Computed values

Compound, Symmetry, System, Theory, Remark, Result
moly disilicide (MoSi₂), "I4/mmm, no. 139", Mg at the Si position (Mg_Si), optB86b-vdW on r2SCAN geometries, not checked against measurements; may not be converged with the cell's size, solution energy of Mg relative to bulk Mg and bulk Si 1.18 eV
wurtzite gallium mononitride, "P6₃mc, no. 186", "pair made of Mn at the Ga position and the Be interstitial (Mn_Ga–Beᵢ), charge +1, spin 5/2, about Cs symmetry, nucleus: Ga with 4 N at 1.91 to 1.96 Å, 3.18 Å from the atom with the most spin, mean of 2 alike", r2SCAN on HSE06 geometries, the isotropic part lacks core polarization; in a test radical the isotropic part was over 25% off the all-electron value, "⁶⁹Ga isotropic hyperfine coupling 11.1 MHz; b(⁶⁹Ga) (axial hf term, A∥ = a + 2b) 0.86 MHz"
the product complex of the gas-phase protolysis Pt(MeCp)(CH3)3 + PH3 → Pt(CH3)3(PH2) + MeCpH, -, singlet; MeCpH: 1-methylcyclopentadiene, PW6B95-D3(BJ)//ωB97X-D3(BJ), not checked against measurements, 298 K enthalpy referenced to the isolated reactants 46.1 kJ mol⁻¹
α-quartz SiO₂(101̄0) surface with 7.6 vicinal silanols/nm², -, "band of the bend of OH bonded to Si (the lower in wavenumber of 2 such; one mode per cell) at the reacting site after the step O-H* + HfCl4 → O-HfCl3* + HCl, 1.3 nm² cell", PBEsol, such values missed their lab check in r2SCAN+rVV10; the product may have lower forms, harmonic vibrational wavenumber ν̃ 1055 cm-1